BeCdP4Sn2 [I-4] was studied in PET-OMat-S (machine-learned potential), where its elastic constant C44 equals 48.53 GPa, its Poisson's ratio (Voigt–Reuss–Hill average) equals 0.257, its isotropic aggregate VP equals 5.122 km s⁻¹, its polycrystalline shear wave velocity equals 2.931 km s⁻¹ and its elastic Debye temperature θD equals 341.0 K. Mn4NiPd3 [P4/mmm] was studied in MACE-MPA-0 (machine-learned potential), where its elastic constant C44 equals 93.36 GPa, its Poisson's ratio (Voigt–Reuss–Hill average) equals 0.354, its isotropic aggregate VP equals 5.051 km s⁻¹, its polycrystalline shear wave velocity equals 2.399 km s⁻¹ and its elastic Debye temperature θD equals 329.1 K. HfN2OTi [I4mm] was studied in PET-OMAD-S (machine-learned potential), where its elastic constant C44 equals 19.62 GPa, its Poisson's ratio (Voigt–Reuss–Hill average) equals 0.388, its isotropic aggregate VP equals 6.109 km s⁻¹, its polycrystalline shear wave velocity equals 2.612 km s⁻¹ and its elastic Debye temperature θD equals 353.0 K. Within PET-OMat-S (machine-learned potential), AlAsGaN [P-4m2] is found to have an elastic constant C44 of 57.06 GPa, a Poisson's ratio (Voigt–Reuss–Hill average) of 0.277, an empirical Vickers hardness estimate of 7.729 GPa, an isotropic aggregate VP of 5.968 km s⁻¹, a polycrystalline shear wave velocity of 3.316 km s⁻¹ and an elastic Debye temperature θD of 431.4 K. CdMg4Te5 [R3m] was studied in PET-MAD-S 1.6 (machine-learned potential), where its elastic constant C44 equals 10.66 GPa, its Poisson's ratio (Voigt–Reuss–Hill average) equals 0.348, its isotropic aggregate VP equals 3.545 km s⁻¹, its polycrystalline shear wave velocity equals 1.710 km s⁻¹ and its elastic Debye temperature θD equals 176.6 K. Within PET-OMat-S (machine-learned potential), MoNi [P4/mmm] is found to have an elastic constant C44 of 147.7 GPa, a Poisson's ratio (Voigt–Reuss–Hill average) of 0.327, an isotropic aggregate VP of 5.964 km s⁻¹, a polycrystalline shear wave velocity of 3.022 km s⁻¹ and an elastic Debye temperature θD of 427.6 K. Within PET-OMat-S (machine-learned potential), K2Li2SeTe [P4mm] is found to have an elastic constant C44 of 11.98 GPa, a Poisson's ratio (Voigt–Reuss–Hill average) of 0.235, an isotropic aggregate VP of 3.622 km s⁻¹, a polycrystalline shear wave velocity of 2.132 km s⁻¹ and an elastic Debye temperature θD of 232.6 K. Within PET-OMat-S+D3(BJ) (machine-learned potential), CuAl3P2Te2 [P-4m2] is found to have an elastic constant C44 of 41.72 GPa, a Poisson's ratio (Voigt–Reuss–Hill average) of 0.303, an isotropic aggregate VP of 5.262 km s⁻¹, a polycrystalline shear wave velocity of 2.799 km s⁻¹ and an elastic Debye temperature θD of 326.3 K. Mg2PdSc2 [I4/mmm] was studied in PET-OMAD-S (machine-learned potential), where its elastic constant C44 equals 45.07 GPa, its Poisson's ratio (Voigt–Reuss–Hill average) equals 0.288, its isotropic aggregate VP equals 4.904 km s⁻¹, its polycrystalline shear wave velocity equals 2.676 km s⁻¹ and its elastic Debye temperature θD equals 323.7 K. WAg5 [R32] was studied in EAM (force field), where its elastic constant C44 equals 28.89 GPa, its Poisson's ratio (Voigt–Reuss–Hill average) equals 0.354, its isotropic aggregate VP equals 3.717 km s⁻¹, its polycrystalline shear wave velocity equals 1.768 km s⁻¹ and its elastic Debye temperature θD equals 229.0 K. Within DFT (LDA), Al2CuIr [Fm-3m] is found to have an elastic constant C44 of 111.7 GPa and a Poisson's ratio (Voigt–Reuss–Hill average) of 0.378. Within SevenNet-0 (machine-learned potential), rubidium arsenate [P6_3] is found to have an elastic constant C44 of 9.10 GPa, a Poisson's ratio (Voigt–Reuss–Hill average) of 0.359, an isotropic aggregate VP of 1.964 km s⁻¹, a polycrystalline shear wave velocity of 0.922 km s⁻¹ and an elastic Debye temperature θD of 103.0 K. cobalt metaphosphate [P-31m] was studied in DFT-HSE06 (remark: not the ground state), where its elastic constant C44 equals 69.08 GPa, its highest spin moment of any atom equals 2.749 μB, its Poisson's ratio (Voigt–Reuss–Hill average) equals 0.260, its isotropic aggregate VP equals 8.806 km s⁻¹, its polycrystalline shear wave velocity equals 5.018 km s⁻¹ and its elastic Debye temperature θD equals 809.1 K. Within PET-OMat-S (machine-learned potential), CaLaPd2As2 [P-3m1] is found to have an elastic constant C44 of 26.60 GPa, a Poisson's ratio (Voigt–Reuss–Hill average) of 0.340, an isotropic aggregate VP of 4.063 km s⁻¹, a polycrystalline shear wave velocity of 2.001 km s⁻¹ and an elastic Debye temperature θD of 237.7 K. Within DFT-PBEsol, CuPd5Zn2 [I4/mmm] is found to have an elastic constant C44 of 109.4 GPa and a Poisson's ratio (Voigt–Reuss–Hill average) of 0.369. I2SeSr2 [P-3m1] was studied in PET-OMAD-S+D3(BJ) (machine-learned potential), where its elastic constant C44 equals 11.34 GPa and its Poisson's ratio (Voigt–Reuss–Hill average) equals 0.285. AgSbSi [R3m] was studied in PET-OMat-S (machine-learned potential), where its elastic constant C44 equals 5.77 GPa and its Poisson's ratio (Voigt–Reuss–Hill average) equals 0.321. LaSe2Tl [R-3m] was studied in SevenNet-l3i5 (machine-learned potential), where its elastic constant C44 equals 15.77 GPa, its Poisson's ratio (Voigt–Reuss–Hill average) equals 0.301, its isotropic aggregate VP equals 2.969 km s⁻¹, its polycrystalline shear wave velocity equals 1.583 km s⁻¹ and its elastic Debye temperature θD equals 164.6 K. Within PET-OMat-S (machine-learned potential), AgKMgTe2 [I-4m2] is found to have an elastic constant C44 of 2.39 GPa, a Poisson's ratio (Voigt–Reuss–Hill average) of 0.355, an isotropic aggregate VP of 2.513 km s⁻¹, a polycrystalline shear wave velocity of 1.192 km s⁻¹ and an elastic Debye temperature θD of 126.1 K. Within PET-OMat-S (machine-learned potential), TiMoCu2Ge4 [P4mm] is found to have an elastic constant C44 of 69.63 GPa, a Poisson's ratio (Voigt–Reuss–Hill average) of 0.317, an isotropic aggregate VP of 4.963 km s⁻¹, a polycrystalline shear wave velocity of 2.567 km s⁻¹ and an elastic Debye temperature θD of 347.3 K. Within PET-OMAD-S (machine-learned potential), C5Si3W2 [R3m] is found to have an elastic constant C44 of 61.25 GPa, a Poisson's ratio (Voigt–Reuss–Hill average) of 0.322, an isotropic aggregate VP of 6.832 km s⁻¹, a polycrystalline shear wave velocity of 3.503 km s⁻¹ and an elastic Debye temperature θD of 521.4 K. Within DFT-HSE06, half-Heusler IrSbTi is found to have an elastic constant C44 of 81.87 GPa, a Poisson's ratio (Voigt–Reuss–Hill average) of 0.306, an isotropic aggregate VP of 5.113 km s⁻¹, a polycrystalline shear wave velocity of 2.706 km s⁻¹ and an elastic Debye temperature θD of 337.6 K. Within PET-OMat-S (machine-learned potential), CuIn4Pt [I422] is found to have an elastic constant C44 of 6.85 GPa, a Poisson's ratio (Voigt–Reuss–Hill average) of 0.420, an isotropic aggregate VP of 3.297 km s⁻¹, a polycrystalline shear wave velocity of 1.225 km s⁻¹ and an elastic Debye temperature θD of 151.1 K. Cs2HgNa2P2 [R-3m] was studied in PET-OMat-S+D3(BJ) (machine-learned potential), where its elastic constant C44 equals 2.67 GPa, its Poisson's ratio (Voigt–Reuss–Hill average) equals 0.373, its isotropic aggregate VP equals 2.203 km s⁻¹, its polycrystalline shear wave velocity equals 0.991 km s⁻¹ and its elastic Debye temperature θD equals 101.9 K. Ni2GaSb [P-6m2] was studied in PET-OMat-S (machine-learned potential), where its elastic constant C44 equals 70.04 GPa and its Poisson's ratio (Voigt–Reuss–Hill average) equals 0.370. Within PET-OMAD-S (machine-learned potential), PtRu [P4/nmm] is found to have an elastic constant C44 of 124.2 GPa, a Poisson's ratio (Voigt–Reuss–Hill average) of 0.298, an isotropic aggregate VP of 5.174 km s⁻¹, a polycrystalline shear wave velocity of 2.775 km s⁻¹ and an elastic Debye temperature θD of 381.3 K. RhTeY [F-43m] was studied in DFT-PBEsol, where its elastic constant C44 equals 47.83 GPa, its Poisson's ratio (Voigt–Reuss–Hill average) equals 0.301, its isotropic aggregate VP equals 4.727 km s⁻¹, its polycrystalline shear wave velocity equals 2.524 km s⁻¹ and its elastic Debye temperature θD equals 298.1 K. Within MACE-MPA-0 (machine-learned potential), TiTaZn2 [P4/mmm] is found to have an elastic constant C44 of 109.3 GPa, a Poisson's ratio (Voigt–Reuss–Hill average) of 0.317, an isotropic aggregate VP of 4.864 km s⁻¹, a polycrystalline shear wave velocity of 2.516 km s⁻¹ and an elastic Debye temperature θD of 333.8 K. BeHg3SeTe3 [R3m] was studied in DFT-PBEsol, where its elastic constant C44 equals 14.92 GPa, its Poisson's ratio (Voigt–Reuss–Hill average) equals 0.349, its isotropic aggregate VP equals 3.016 km s⁻¹, its polycrystalline shear wave velocity equals 1.454 km s⁻¹ and its elastic Debye temperature θD equals 156.8 K. Within SevenNet-l3i5 (machine-learned potential), CaCdHP [R-3m] is found to have an elastic constant C44 of 28.70 GPa, a Poisson's ratio (Voigt–Reuss–Hill average) of 0.270, an isotropic aggregate VP of 4.650 km s⁻¹, a polycrystalline shear wave velocity of 2.612 km s⁻¹ and an elastic Debye temperature θD of 322.7 K. Al3NP2 [P63mc] was studied in DFT-PBEsol, where its elastic constant C44 equals 39.99 GPa, its Poisson's ratio (Voigt–Reuss–Hill average) equals 0.302, its empirical Vickers hardness estimate equals 7.079 GPa, its isotropic aggregate VP equals 7.992 km s⁻¹, its polycrystalline shear wave velocity equals 4.257 km s⁻¹ and its elastic Debye temperature θD equals 553.0 K. Within DFT-HSE06, Al2FeIn [I4/mmm] (remark: doubtful) is found to have an elastic constant C44 of 15.83 GPa and a Poisson's ratio (Voigt–Reuss–Hill average) of 0.355.